Simulation summary

* AlN, vacancy–silicon complex (VAl–SiAl), charge 0, spin 1, about C1 symmetry, nucleus: Al with 4 N at 1.87 to 1.89 Å, 3.79 Å from the atom with the most spin, mean of 2 alike: PBEsol on HSE06 geometries quadrupole coupling constant C$_{Q}$(²⁷Al) 2.97 MHz, Voronoi atomic spin population ρ 0.001 electrons
* amorphous oxide of In and Ga in the atomic ratio 1:2, Ga atom (bonded to 4 O; 3.19 Å from the defect) at an O vacancy holding two H (charge +2; as one H on metal and a hydroxyl; the missing O was bonded to 2 In and 1 Ga; nearest metals Ga at 1.9 Å, In at 2.7 Å, Ga at 3.0 Å, Ga at 3.2 Å and In at 3.4 Å): LAK on r²SCAN geometries (remark: such values missed their lab check; a learned potential made the glass) nuclear quadrupole coupling constant C_Q of ⁷¹Ga 13.4 MHz
* amorphous InGaZnO$_{4}$ network, reaction In-O + H2 → In-H + H-O of one molecule with one In-O bond, at one 2.2 Å bond picked for a low transition state, with the attacked In bonded to 5 O, and the leaving O to 2 Zn and 2 In at angles of 103°, 104° and 105° to the bond, at the transition state: r²SCAN+rVV10 (remark: a learned potential made the glass; other bonds change too; reducing the cations instead may be far more favourable) net charge on the attacked In by Bader partitioning 1.90 e, atoms-in-molecules (AIM) net charge of the leaving oxygen -1.23 e, AIM charge on the attacking hydrogen atom from the reactant molecule -0.24 e, Bader effective charge of the H atom that undergoes transfer 0.22 e
* C$_{2}$H$_{6}$(a) → C$_{2}$H$_{5}$(a) + H(a) on the Rh(100) facet: rev-vdW-DF2 (remark: not checked against measurements) ΔE$_{r}$ (each adsorbed species calculated separately) -0.09 eV
* ZrI4* + AlCl2* → AlCl2I* + ZrI3* on the Al-terminated (110) surface of D0₂₃ ZrAl3: harmonic transition-state theory on r²SCAN+rVV10//rev-vdW-DF2 (remark: the same calculation in rev-vdW-DF2 missed its lab check on barriers) log10 of the forward rate constant in s⁻¹ at 200 °C, per site at unit coverages 7.9, log10 of the forward rate constant in s⁻¹ at 300 °C, per site at unit coverages 8.7, log10 of the forward rate constant in s⁻¹ at 400 °C, per site at unit coverages 9.2, log10(k$_{rev}$/s⁻¹) at 300 °C, per site at unit coverages 10.2
* alpha-quartz SiO2 (space group P3221), Mg on Si's site next to Sn on Si's site, charge -1, spin 1/2, about C1 symmetry, nucleus: Sn with 4 O at 1.90 to 1.93 Å, part of the defect, 1.93 Å from the atom with the most spin: PBEsol on HSE06 geometries (remark: HSE06, which gave the structure, may spread the hole too far; the isotropic part lacks core polarization) isotropic ¹¹⁹Sn hyperfine coupling constant A$_{iso}$ 411 MHz, A$_{dip}$(¹¹⁹Sn) (A∥ = A$_{iso}$ + 2A_dip) -10.7 MHz
* Mg substituting for Ru at the Σ3 (111)[1-10] symmetric tilt grain boundary in CsCl-type RuAl, one solute atom per 0.62 nm²: DFT-r2SCAN (remark: not checked against measurements; the fracture surfaces are metastable) effect of solute on work of separation, per solute atom, Rice-Wang (positive = cohesion-enhancing, negative = embrittling), ground-state solute site on either fracture surface -2.41 eV, change in work of separation per unit area (solute at its most stable site on either fracture surface) -0.63 J/m^2, ΔE$_{seg}$,surf vs substitutional site in bulk RuAl, most stable site on either fracture surface, negative if bound -2.50 eV
* silicon dangling bond back-bonded to three carbon atoms near the interface of SiO$_{2}$ with the (11$\bar{2}$0) face of 4H-SiC, 0.8 Å into the 4H-SiC from interface 1, total charge 0, reaction: Si-H + H2O → Si-OH + H2: r²SCAN + transition-state theory with a kT/h prefactor (remark: one path at one site in one model; more than one step, with one saddle converged; the products have a lower arrangement; not checked against measurements) common logarithm of the zero-point-corrected back-reaction rate in s⁻¹ at 125 °C 8.9, common logarithm of the zero-point-corrected back-reaction rate in s⁻¹ at 400 °C 10.8
* cation-codoped polar orthorhombic Hf$_{0.5}$Zr$_{0.5}$O$_{2}$ containing Mg (3.12% of cation sites) and Ta (6.25% of cation sites), fully relaxed, single Zr$_{15}$Hf$_{14}$Ta$_{2}$MgO$_{64}$ SQS: r²SCAN+rVV10 density (ρ) 8.230 g/cm³, effective polar-mode frequency 308 cm⁻¹
* orthorhombic IrSi (space group Pnma), substitutional lithium impurity at the iridium site (LiIr): PBEsol on r²SCAN geometries (remark: not checked against measurements) dissolution energy of Li with elemental bulk Li and Ir as reference states 0.52 eV
* the aqueous cleavage of the Sn-O bond of Sn(OH)3-OSn(OH)3 (a cluster model of SnO2) by H3PO4, 4 further explicit waters, etchant at 1 mol/L, a path on which the metal first binds the new group: r²SCAN-D4/SMD//B3LYP-D4 (remark: this method missed its lab check; includes the metal's uptake of water; the metal may hold too few waters; forms with a further bridge, which can be much lower, were left out) relative Gibbs energy of the pre-reactive complex (25 °C, separated reactants as zero) -123.0 kJ/mol, G$_{rel}$ of the 1st TS (forming Sn–O bond, 25 °C, zero at separated reactants) -94.8 kJ/mol, ΔG(INT) relative to isolated reactants (bond unbroken, new metal-bound group other than H₂O, T = 25 °C) -137.3 kJ/mol, Gibbs energy ΔG of the post-reactive complex relative to the reactants at infinite separation (25 °C) -110.9 kJ/mol
* Ag atom inserted into amorphous Si$_{3}$N$_{4}$, E$_{F}$ at midgap: DFT-r2SCAN (remark: not checked against measurements; a learned potential made the glass; the guest binds to a flaw of the glass in some cells) equilibrium charge state 1 e